formula	space group	system	functional	remark	result
ZrB2	P6/mmm	V migration by the interstitial mechanism	optB86b-vdW on r2SCAN geometries	not checked against measurements	migration energy in the (001) plane 0.96 eV; migration barrier in all three dimensions 1.03 eV
diffusion of the interstitial O along the Σ5 (310)[001] symmetric tilt grain boundary in fluorite CoSi2	-	-	r2SCAN	not checked against measurements	activation energy for migration along [001] 1.77 eV; activation energy for migration along [13̄0] 1.45 eV; migration barrier along the easiest direction, referenced to bulk 0.29 eV; migration barrier in the easiest direction minus the bulk's, plus the segregation energy -1.21 eV
hexagonal niobium boride NbB₂	P6/mmm, no. 191	vacancy-mediated migration of Si, replacing niobium, with a niobium-site vacancy as its partner	RPBE on r2SCAN geometries	not checked against measurements; a structure wasn't relaxed in its final electronic state; an upper bound; activation energies built on it missed their lab check	migration energy in the (001) plane 3.89 eV; upper bound on the migration barrier for three-dimensional diffusion 6.44 eV; highest saddle-point energy for solute jumps, relative to the most stable solute–vacancy pair 0.31 eV
NbSi2	P6222	Al migration by the interstitial mechanism	RPBE on r2SCAN geometries	not checked against measurements	migration barrier in all three dimensions 0.69 eV; highest saddle-point energy along the Al diffusion path relative to bulk Al 4.02 eV
cubic Ru-Ti compound RuTi	Pm3̄m, no. 221	vacancy-mediated migration of Na, replacing titanium, with a titanium-site vacancy as its partner	PBEsol on r2SCAN geometries	not checked against measurements; an upper bound; activation energies built on it missed their lab check	migration barrier in all three dimensions 2.56 eV; highest saddle-point energy for solute jumps, relative to the most stable solute–vacancy pair 1.44 eV
hexagonal Hf	P6₃/mmc, no. 194	vacancy-mediated migration of Ga, replacing hafnium, with a hafnium-site vacancy as its partner	RPBE on r2SCAN geometries	not checked against measurements	migration energy in the (001) plane 0.82 eV; upper bound on the migration barrier for three-dimensional diffusion 0.84 eV; highest saddle-point energy for solute jumps, relative to the most stable solute–vacancy pair 0.69 eV; binding energy of the solute–vacancy pair (positive values mean binding) 0.05 eV
theta-Al₂O₃	-	Clᵢ migration, path: the lowest for long-range travel along one line, charge +1	r2SCAN	not checked against measurements	activation barrier for hopping 0.25 eV
PtAl2	Fm-3m	Co migration by the vacancy mechanism, on Al's site, paired with a vacancy of Al	r2SCAN	not checked against measurements; activation energies built on it missed their lab check	Em along [11̄0] 0.99 eV; upper bound on the migration barrier for three-dimensional diffusion 1.02 eV; highest saddle-point energy for solute jumps, relative to the most stable solute–vacancy pair 0.99 eV
diffusion of the pair of substitutional S and a vacancy on Si sites along the coincidence interface of tetragonal MoSi2(110) with bcc Ta(110)	-	matched at 3:7 surface cells, rotated by 24.7°, Ta strained by 1.4% and -3.1%	PBEsol	the same calculation in r2SCAN missed its lab check; an idealized interface	activation energy for migration along [1̄11] 1.85 eV; migration barrier in the plane, perpendicular to [1̄11] 1.85 eV; migration barrier along the easiest direction, referenced to bulk 0.72 eV; migration barrier in the easiest direction minus the bulk's, plus the segregation energy -0.57 eV
hexagonal molybdenum carbide MoC	P6̄m2, no. 187	vacancy-mediated migration of In, replacing molybdenum, with a molybdenum-site vacancy as its partner	r2SCAN	not checked against measurements; activation energies built on it missed their lab check	migration energy in the (001) plane 3.52 eV; upper bound on the migration barrier for three-dimensional diffusion 3.69 eV; highest saddle-point energy for solute jumps, relative to the most stable solute–vacancy pair 1.70 eV
trigonal Ni-Al compound Ni₂Al₃	P3̄m1, no. 164	vacancy-mediated migration of W, replacing aluminum, with an aluminum-site vacancy as its partner	optB86b-vdW on r2SCAN geometries	not checked against measurements; activation energies built on it missed their lab check	migration energy in the (001) plane 0.96 eV; upper bound on the migration barrier for three-dimensional diffusion 1.29 eV; highest saddle-point energy for solute jumps, relative to the most stable solute–vacancy pair 0.96 eV
orthorhombic titanium silicide TiSi₂	Cmcm, no. 63	Pdᵢ migration, axes a < c < b	r2SCAN	not checked against measurements	migration energy in the (010) plane 2.54 eV; upper bound on the migration barrier for three-dimensional diffusion 3.52 eV; highest saddle-point energy along the Pd diffusion path relative to bulk Pd 4.12 eV
diffusion of the pair of substitutional Co and a vacancy on Ni sites in bulk MnP-type NiSi	-	-	RPBE	not checked against measurements	barrier to migration 2.45 eV
Ta	Im-3m	Be migration by the interstitial mechanism	RPBE on r2SCAN geometries	not checked against measurements; activation energies built on it missed their lab check	migration barrier in all three dimensions 0.26 eV
tetragonal niobium nitride Nb₄N₃	I4/mmm, no. 139	vacancy-mediated migration of Pd, replacing niobium, with a niobium-site vacancy as its partner	RPBE on r2SCAN geometries	not checked against measurements; activation energies built on it missed their lab check	migration energy in the (001) plane 3.35 eV; upper bound on the migration barrier for three-dimensional diffusion 3.77 eV; highest saddle-point energy for solute jumps, relative to the most stable solute–vacancy pair 1.63 eV
orthorhombic nickel silicide Ni₂Si	Pnma, no. 62	Crᵢ migration, c > a > b	PBEsol on r2SCAN geometries	not checked against measurements	Em along [010] 1.14 eV; migration barrier in all three dimensions 1.31 eV; highest saddle-point energy along the Cr diffusion path relative to bulk Cr 5.12 eV